Computed values

Within r2SCAN, In6AlGaSe8 (P-42m) (remark: doubtful: it includes the strain energy of another functional's geometry) is found to have an energy relative to the composition-weighted average of In$_{3}$GaSe$_{4}$ and In$_{3}$AlSe$_{4}$ in their I$\bar{4}$2m forms of 0.134 meV/atom.